DFT results

Calculations on W on Cu sites at the (211) twin boundary in θ-CuAl2 (solute on the Cu site 0.9 Å away from the interface plane, boundary area of 0.74 nm² per solute atom) with r2SCAN (remark: not checked against measurements) yield a segregation energy relative to a substitutional site in bulk CuAl2 (negative = favorable segregation) of -0.43 eV.
With RPBE, we obtain for Mn substituting for Cu at the coincidence interface of Al-terminated θ-CuAl2(001) with Ti(0001) (solute coverage 1 atom per 1.08 nm², 3:15 coincidence cell, 15° rotation, Ti strained 0.1% and -3.6%) (remark: not checked against measurements; an idealized interface, with no sites tried inside the Ti; the partner has distorted; the interface was relaxed in a higher electronic state) a ΔE_seg for the lowest-energy segregation site, bulk CuAl2 substitutional reference (negative = attractive) of -0.05 eV.
Calculations on Co substituting for Al at the coincidence θ-CuAl2–TaN interface (Al-terminated CuAl2(001), N-terminated WC-type TaN(0001)) (1 solute per 1.08 nm², 3:15 surface unit cell match, twist angle 15°, TaN strain 0.1% and -3.7%) with r2SCAN (remark: not checked against measurements; an idealized interface, with no sites tried inside the TaN) yield a ΔE_seg for the lowest-energy segregation site, bulk CuAl2 substitutional reference (negative = attractive) of -1.09 eV.
Calculations on substitutional Ti_Cu at the coincidence boundary between θ-CuAl2 (001) with Al termination and TiN (001) (1 solute per 0.72 nm², 1:4 surface unit cell match, twist angle 0°, TiN strain 0.3% and 0.3%) with r2SCAN (remark: not checked against measurements; an idealized interface, with no sites tried inside the TiN) yield a ΔE_seg for the lowest-energy segregation site, bulk CuAl2 substitutional reference (negative = attractive) of -0.44 eV.